crystal; symmetry; system; theory; work function φ [eV]
RuIrCo3; -; slab cut parallel to the (010) plane, ≈7-Å-thick layer with the outermost Co substituted by Rh, indices in the ordered crystal's lattice basis; optPBE-vdW; 5.4
CaMgAu2; R-3m, #166; (11-20) facet, 11.6 Å thin film; mBEEF; 3.7